Simulation summary

We ran PBEsol+SOC on UNi2B2C in No. 139 (+2.25% uniaxial strain along [110]) and found that its net magnetic moment is 0.00 μB/atom.

When Cd2Zn4S5Te in No. 143 (on the lattice of Mg2Zn4S5Te) is calculated with AM05, the calculated smallest direct gap is 1.921 eV.

When Co4Ni4N in I4/mmm is calculated with MS1, the density of states within about 0.2 eV of the Fermi level is 0.614 states/eV per atom, the spin polarisation near the Fermi level is -51.45 % and the largest spin moment on one atom is 1.695 μB.

We ran rVV10 on La2SnI2 in R-3m (remark: doubtful: the gap is so narrow that the bands may be inverted) and found that its mean electron effective mass is 0.31 m_e.

When Sc2Ti6N in No. 225 (+1.5% uniaxial strain along [001]) is calculated with r²SCAN, the density is 4.269 g/cm³, the mean distance to the nearest neighbour is 2.333 Å, the shortest distance from Ti to its first shell of neighbours is 2.140 Å, the longest distance from Ti to its first shell of neighbours is 2.177 Å and the mean transverse strain is -0.626 %.

When MgMnSe2 in No. 115 (+1% biaxial strain in the (001) plane) is calculated with PET-OMat-S (machine-learned potential), the volume is 26.4 Å³/atom.

We ran r2SCAN+rVV10 on Nb4WCr3N4 in No. 38 (remark: doubtful: it includes the strain energy of another functional's geometry) and found that its formation energy is -0.87 eV/atom.

We ran PBEsol on RhPdAs in No. 189 (-2% uniaxial strain along [0001]) and found that its volume is 14.5 Å³/atom.

We ran PBEsol+DMFT on InMnGaBr6 in P312 and found that its largest lasting moment of a d shell in the paramagnet is 4.836 μB and its largest instantaneous moment of a d shell is 4.853 μB.

We ran LAK on Cs2PdCdBr6 in No. 139 and found that its volume is 34.9 Å³/atom.

When Ga3Al2N2As3 in No. 8 is calculated with SevenNet-0 (machine-learned potential), the lowest optical phonon at the zone centre (negative if imaginary) is 58.37 cm⁻¹.

We ran SCAN+rVV10 on Ca4AsSe2Cl in I4/mmm and found that its formation energy is -2.11 eV/atom.

When MgLa2SiO6 in No. 148 is calculated with sX-LDA, the calculated band gap is 5.26 eV.

When Ir3Pt4Cu in No. 123 (on the lattice of Co3Pt4Cu) is calculated with LDA+SOC, the density of states within about 0.2 eV of the Fermi level is 1.165 states/eV per atom.

We ran r2SCAN+D3(BJ) on Hf2TaSe6 in R-3 and found that its lattice constant a is 6.318 Å, its lattice constant c is 18.64 Å, its density is 7.822 g/cm³, its mean distance to the nearest neighbour is 2.616 Å, its shortest distance from Se to its first shell of neighbours is 2.606 Å and its longest distance from Se to its first shell of neighbours is 2.654 Å.

We ran PBEsol on NaLi2CrO4 in I-42m and found that its formation energy is -2.03 eV/atom.

We ran r²SCAN on MnSnCl6 in No. 149 (remark: not the ground state) and found that its elastic constant C44 is 20.07 GPa, its largest spin moment on one atom is 4.412 μB, its Poisson's ratio (Hill average) is 0.281, its longitudinal speed of sound in a polycrystal is 4.328 km/s, its transverse speed of sound in a polycrystal is 2.388 km/s and its elastic Debye temperature is 276.5 K.

We ran PBEsol on NaLi2Y3S6 in C2/m (remark: without LO-TO splitting) and found that its highest zone-center phonon frequency is 290 cm-1.

We ran LDA on RhCuF6 in C2/m (C2/m order with 100% unlike pairs) and found that its net magnetic moment is 0.25 μB/atom.

We ran HSE06 on LuCuSn2 in No. 129 (remark: doubtful) and found that its density of states within about 0.2 eV of the Fermi level is 0.313 states/eV per atom.

When MoAs in Cmcm is calculated with HSE06, the volume is 15.5 Å³/atom.

When tetragonal bismuth iron oxide (-1.5% uniaxial strain along [100]) is calculated with PBEsol+DMFT, the largest lasting moment of a d shell in the paramagnet is 4.660 μB and the largest instantaneous moment of a d shell is 4.691 μB.

When Y4PdAu2Zn in R-3m (on the lattice of Y4PdCu2Zn) is calculated with r²SCAN, the mean distance to the nearest neighbour is 2.991 Å and the mean distance from the Au site to its 14 nearest neighbours is 3.233 Å.

When SnSeO5 in No. 15 (at 6 GPa) is calculated with CHGNet 0.3.0 (machine-learned potential), the volume is 13.3 Å³/atom.